| formula | case | functional | remark | (+2/+1) charge transition level above the VBM of GaN [eV] |
|---|---|---|---|---|
| F on N's site with added H near the interface of Si3N4 on the polar faces of GaN | 3.2 Å into the GaN from interface 1, the Ga face, (0001), of GaN against Si3N4 | TASK | one site in one model; one charge is only metastable; its depth differs with its charge; the same calculation in HSE06 missed its lab check | -0.38 |